crystal & case & method & remark & ΔE$_{elec}$ of reaction [eV] & free energy change of the reaction at 200 °C, 1 bar of each gas [eV] & free energy change of the reaction at 300 °C, 1 bar of each gas [eV] & free energy change of the reaction at 400 °C, 1 bar of each gas [eV] \\
\hline
reaction 2 Ni(CO)4(g) + SiH4(g) → Ni2Si(s) + 8 CO(g) + 2 H2(g) & - & optB88-vdW//rev-vdW-DF2 & this method missed its lab check, putting depositions too far uphill & 3.92 & -0.92 & -1.84 & -2.75 \\
reaction RhCl(PF3)2(g) → Rh(s) + 2 PF3(g) + 1/2 Cl2(g) & - & r2SCAN+rVV10//rev-vdW-DF2 & this method missed its lab check, putting depositions too far uphill & 1.32 & 0.20 & -0.01 & -0.21 \\
the reaction MoF6(g) + (CH3)2NNH2(g) → Mo(s) + 2 HCN(g) + 6 HF(g) & - & optB88-vdW//rev-vdW-DF2 & this method missed its lab check, putting depositions too far uphill & 4.69 & 0.09 & -0.78 & -1.66 \\
reaction Ir(MeCp)(cod)(g) + 4/11 (CH3)3CNH2(g) → Ir(s) + 1.886 cod(g) + 4/11 HCN(g) & cod: 1,5-cyclooctadiene & rev-vdW-DF2 & this method missed its lab check, putting depositions too far uphill & 0.87 & 0.11 & -0.04 & -0.20 \\
the reaction 11/2 AlH3(N(CH3)3)(g) + TaF5(g) → Al3Ta(s) + 5/2 AlHF2(g) + 11/2 N(CH3)3(g) + 7 H2(g) & - & RPBE//rev-vdW-DF2 & this method missed its lab check, putting depositions too far uphill & -2.33 & -7.74 & -8.78 & -9.83 \\
the reaction 4 CuAl2(s) + [CuI]3(g) → AlI3(s) + 7 CuAl(s) & - & r2SCAN+rVV10//rev-vdW-DF2 & this method missed its lab check, putting depositions too far uphill & -5.38 & -4.24 & -4.02 & -3.80 \\
reaction Co(Me-amd)2(g) + 2/3 Si3H8(g) → CoSi2(s) + 2 CH3NC(CH3)NCH2(g) + 11/3 H2(g) & Me-amd: N,N'-dimethylacetamidinate & rev-vdW-DF2 & this method missed its lab check, putting depositions too far uphill & -0.26 & -2.77 & -3.20 & -3.64 \\
reaction 1/2 Ni2Si(s) + SiH2I2(g) → NiSi(s) + 1/2 SiI4(g) + H2(g) & - & rev-vdW-DF2 & not checked against measurements & -0.30 & -0.46 & -0.49 & -0.52 \\
reaction Ti(CH3CH(CH3)O)4(g) + Si2H6(g) → TiSi2(s) + 4 CH3C(CH3)O(g) + 5 H2(g) & - & optB88-vdW//rev-vdW-DF2 & this method missed its lab check, putting depositions too far uphill & 5.62 & 0.18 & -0.79 & -1.76 \\
reaction Co(CH2CHCH2)(CO)3(g) + Al(CH3)3(g) → CoAl(s) + 3 C2H2(g) + 3 CO(g) + 4 H2(g) & - & rev-vdW-DF2 & this method missed its lab check, putting depositions too far uphill & 9.50 & 3.58 & 2.56 & 1.54 \\
NbBr$_5$(g) + 13/4 SiH$_3$N(CH$_3$)$_2$(g) → NbSi$_2$(s) + 5/4 SiBr$_4$(g) + 13/4 CH$_3$NCH$_2$(g) + 13/2 H$_2$(g) & - & r2SCAN+rVV10//rev-vdW-DF2 & this method missed its lab check, putting depositions too far uphill & 3.26 & -1.28 & -2.06 & -2.86 \\
reaction SiH3CH3(g) → SiC(s) + 3 H2(g) & - & rev-vdW-DF2 & not checked against measurements & -0.01 & -1.20 & -1.38 & -1.57 \\